orthorhombic In3P2As (Imm2), (1 0 0) surface plane, film thickness 4.2 Å by DFT (r2SCAN) → mean nearest-neighbor separation 2.510 Å, slab thickness d between the centres of the outermost atoms 2.848 Å, minimum atomic pair distance r_min 2.488 Å
In2GaAsSb2 (Imm2) by PBE+D3 (remark: doubtful: it includes the strain energy of another functional's geometry) → enthalpy of formation -0.16 eV atom⁻¹
zinc-blende SiGe (F-43m), (1 1 0) surface plane, H-capped slab of thickness 7.9 Å by HSE06@PBE → conduction band minimum below the vacuum level 3.06 eV
NiFe, (110) surface slab, approx. thickness: 9 Å, orientation: {100} (parent cubic basis), substitution: Ru for outermost Fe by PW91 → net spin moment 1.45 μB per atom